First-principles data

At the GGA-PBEsol level, In2H2O2SeS in Pm shows a theoretical smallest direct gap of 0.895 eV.
According to WC, ordered Hf0.25Zr0.75O2 in #21 (remark: doubtful) has a direction-averaged hole mass mh (harmonic mean) of 1.775 mₑ.
According to GGA-PBEsol, Al2TeSe4 in I4/m (-3% uniaxial strain along [110], other dimensions held) has a static dielectric constant ε0 of 17.4.
At the HSE level, Ba3SrO8 in Imm2 shows a Debye temperature from elastic constants of 228.7 K.
At the B3LYP level, ordered Ba0.5Ca0.5Te in #160 shows a theoretical band-gap energy of 2.78 eV.
At the HSE level, Cd2Zr3O8 in #12 shows a lowest zone-center optical phonon frequency (negative if imaginary) of 90.48 1/cm.
At the GGA-PBEsol level, Ga4AlInN2As4 in #1 shows a compression modulus of 85 GPa.
At the rVV10 level, HfSnS2Se2 in C2/m shows a formation energy per atom of -0.90 eV/atom.
According to r²SCAN+D3(BJ), SeP2O6F2 in P-3 has a mean atomic volume of 12.9 Å^3/atom.
At the MACE-MPA-0 (machine-learned potential) level, Fe3InSn2 in #191 (remark: not the ground state) shows a compression modulus of 92 GPa.
At the SevenNet-0 (machine-learned potential) level, SrMn2Bi2 in #164 (remark: not the ground state) shows a lowest zone-center optical phonon frequency (negative if imaginary) of 27.99 1/cm.
At the GGA-PBEsol level, KAlSbH in #160 ((0001)-plane biaxial strain: -1%) shows a lowest zone-center optical phonon frequency (negative if imaginary) of 87.06 1/cm, a mean clamped-ion dielectric constant of 7.027, a directionally averaged long-wavelength refractive index of 2.651 and a signed birefringence (nε − nω) of -0.683.